reaction Ir(C2H4)2(acac)* → Ir(CH3C(O)CC(CH3)O)(C2H4)2* + H* on Ir(111) precovered with 2.5 acac per nm², 1.61 nm² cell, acac: acetylacetonate; rev-vdW-DF2 (remark: this method missed its lab check on clean surfaces' barriers; the barrier may be far too high, as the path may not begin at the reactant's lowest pose; any barrier to entering the layer is left out); energy of the transition state relative to the gas-phase reactant 0.30 eV
reaction NiCp(NO)* → Ni(NO)* + (Cp)* on Ni-terminated δ-Ni2Si(100) (axes b < a < c) precovered with 2.9 N(CH3)2 per nm², A = 1.05 nm²; r2SCAN+rVV10//rev-vdW-DF2 (remark: the same calculation in rev-vdW-DF2 missed its lab check on clean surfaces' barriers; the barrier may be too high, as the path starts above the reactants' lowest state; the layer rearranges into a higher form than its reference, and a lower one may exist; a lower path, on which other bonds change too, may exist); energy of the transition state relative to the gas-phase reactant -1.11 eV; energy of the transition state less that on the clean surface, both relative to the gas 0.96 eV
reaction ScCp2Cl* → Sc(cyclo[CCHCHCHCH])CpCl* + H* on Al/Sc-terminated Al3Sc(111) precovered with 15.3 Al per nm², A = 2.03 nm²; r2SCAN+rVV10//rev-vdW-DF2 (remark: the same calculation in rev-vdW-DF2 missed its lab check on clean surfaces' barriers; the surface itself rearranges); energy of the transition state relative to the gas-phase reactant -0.20 eV
reaction Ru(EtCp)2* → Ru(cyclo[C(CH2CH3)CCHCHCH])(EtCp)* + H* on Ru(10-15) precovered with 5.9 NH per nm², A = 1.69 nm²; r2SCAN+rVV10//rev-vdW-DF2 (remark: the same calculation in rev-vdW-DF2 missed its lab check on clean surfaces' barriers; the layer rearranges into a higher form than its reference, and a lower one may exist; the search may have missed a lower arrangement of the layer; the barrier may be too low, as DFT didn't follow the whole path); energy of the transition state relative to the gas-phase reactant -1.40 eV; energy of the transition state less that on the clean surface, both relative to the gas 1.62 eV
reaction Mo(CH2CHCH2)Cp(CO)2* → Mo(cyclo[CCHCHCHCH])(CH2CHCH2)(CO)2* + H* on Mo(110) precovered with 11.4 O per nm², A = 1.75 nm²; r2SCAN+rVV10//rev-vdW-DF2 (remark: the same calculation in rev-vdW-DF2 missed its lab check on clean surfaces' barriers; the layer has a lower arrangement that the search missed; the layer rearranges into a higher form than its reference, and a lower one may exist); energy of the transition state relative to the gas-phase reactant -0.08 eV
SiH3Cl(a) → SiH2Cl(a) + H(a) on Si-terminated TaSi2(10-12) predosed to a coverage of 15.7 F atoms/nm², A = 1.53 nm²; r2SCAN+rVV10//rev-vdW-DF2 (remark: the same calculation in rev-vdW-DF2 missed its lab check on clean surfaces' barriers; the layer has a lower arrangement that the search missed; the surface itself rearranges; counts from the reactant's rearranged layer; the top may be too high, as its layer is in a higher form than the reactant's; the search may have missed a lower arrangement of the layer; may include a further rebuilding of the surface; the saddle is mainly another motion than the bond's breaking); energy of the transition state relative to the gas-phase reactant 0.59 eV
TaCl5(a) → TaCl4(a) + Cl(a) on Al-terminated Al3Ta(110) predosed to a coverage of 17.9 Ta atoms/nm², A = 1.4 nm²; r2SCAN+rVV10//rev-vdW-DF2 (remark: the same calculation in rev-vdW-DF2 missed its lab check on clean surfaces' barriers; further bonds break past the saddle); energy of the transition state relative to the gas-phase reactant -7.75 eV; energy of the transition state less that on the clean surface, both relative to the gas -5.54 eV
reaction Rh(EtCp)(cod)* → Rh(EtCp)* + cod* on Rh(111) precovered with 7.6 O per nm², 1.57 nm² cell, cod: 1,5-cyclooctadiene; r2SCAN+rVV10//rev-vdW-DF2 (remark: the same calculation in rev-vdW-DF2 missed its lab check on clean surfaces' barriers; the layer has a lower arrangement that the search missed; the search may have missed a lower arrangement of the layer; the path may rise further; only an estimate, as no saddle converged; the slab's lower magnetic state isn't used); energy of the transition state relative to the gas-phase reactant -0.22 eV
reaction Ni(Me-amd)2* → Ni(CH3NC(CH3)NCH2)(Me-amd)* + H* on Ni/Si-terminated NiSi(111) precovered with 3.9 I per nm², 1.54 nm² cell, Me-amd: N,N'-dimethylacetamidinate; RPBE//rev-vdW-DF2 (remark: the barrier may be far too high, as the path may not begin at the reactant's lowest pose; the layer rearranges into a higher form than its reference, and a lower one may exist); energy of the transition state relative to the gas-phase reactant 1.07 eV; energy of the transition state less that on the clean surface, both relative to the gas 2.02 eV
dissociation of adsorbed HCl into adsorbed Cl and H on Si-terminated NbSi2(10-12) precovered with 5.2 Cl per nm², A = 1.53 nm²; r2SCAN+rVV10//rev-vdW-DF2 (remark: the same calculation in rev-vdW-DF2 missed its lab check on clean surfaces' barriers; any barrier to entering the layer is left out); energy of the transition state relative to the gas-phase reactant -0.04 eV
Al(CH3)3* → Al(CH3)2* + CH3* on Al-terminated θ-CuAl2(001) with 6.8 preadsorbed I atoms per nm², A = 1.46 nm²; r2SCAN+rVV10//rev-vdW-DF2 (remark: the same calculation in rev-vdW-DF2 missed its lab check on clean surfaces' barriers; the surface itself rearranges; the layer rearranges into a higher form than its reference, and a lower one may exist; any barrier to entering the layer is left out; only an estimate, as no saddle converged); energy of the transition state relative to the gas-phase reactant 0.33 eV
reaction IrCl3* → IrCl2* + Cl* on Si-terminated IrSi(011) (axes b < a < c) precovered with 3.8 N(CH3)2 per nm², A = 1.57 nm²; RPBE//rev-vdW-DF2 (remark: the saddle has no imaginary mode on a rigid slab; the layer rearranges into a higher form than its reference, and a lower one may exist; an earlier saddle may be higher); energy of the transition state relative to the gas-phase reactant -1.89 eV